Calculated properties

[optB86b-vdW on r2SCAN geometries] ZrB2 (space group P6/mmm), dissolved Y, rich limits set by the pure elements or spontaneous vacancies, ignoring other compounds (remark: the same calculation in r2SCAN missed its lab check; may not be converged with the cell's size; this route is in doubt): equilibrium activation energy of diffusion by Zr vacancies, from its most stable site (Zr-rich) = 11.47 eV, equilibrium activation energy of diffusion by Zr vacancies, from its most stable site (B-rich) = 8.31 eV
[PBEsol on r2SCAN geometries] zirconium silicide (ZrSi2) (space group Cmcm, no. 63), Au dissolved, rich limits set by the pure elements or spontaneous vacancies, ignoring other compounds (remark: the same calculation in r2SCAN missed its lab check): equilibrium activation energy of diffusion by Zr vacancies, from its most stable site (Zr-rich) = 12.42 eV, equilibrium activation energy of diffusion by Si vacancies, from its most stable site (Zr-rich) = 1.66 eV, equilibrium activation energy of diffusion by Zr vacancies, from its most stable site (Si-rich) = 6.72 eV, equilibrium activation energy of diffusion by Si vacancies, from its most stable site (Si-rich) = 2.80 eV